Q: What does HSE06 give for the Li-Ge pair (Li_Al–Ge_Al) in 2H-AlN (charge 0, spin 1/2, about Cs symmetry, nucleus: Al with 4 N at 1.87 to 1.91 Å, 1.89 Å from the atom with the most spin, mean of 2 alike)?
A: The quadrupole coupling constant C_Q(²⁷Al) is 5.47 MHz, the asymmetry parameter of the electric-field-gradient (EFG) tensor is 0.39, the N↑ − N↓ in the atom's Voronoi cell is -0.003 electrons, the atomic s spin population ρ_s (PAW sphere) is -0.003 electrons, the net p-electron spin within the atom's projector augmented-wave sphere is -0.005 electrons and the N_d↑ − N_d↓ in the atom's PAW sphere is 0.003 electrons.

Task: estimate the HSE06 result for Hf on Al's site next to interstitial H in theta-Al2O3 (C2/m) (charge +1, spin 1/2, on the Al site with 6 O at a mean 1.93 Å, about Cs symmetry, nucleus: Al with 6 O at 1.88 to 2.00 Å, 4.75 Å from the atom with the most spin) (remark: this charge is never the stable one).
Answer: quadrupole coupling constant C_Q(²⁷Al) 3.58 MHz, asymmetry parameter of the electric-field-gradient (EFG) tensor 0.18, N↑ − N↓ in the atom's Voronoi cell 0.005 electrons, atomic s spin population ρ_s (PAW sphere) 0.002 electrons, net p-electron spin within the atom's projector augmented-wave sphere 0.002 electrons and N_d↑ − N_d↓ in the atom's PAW sphere 0.001 electrons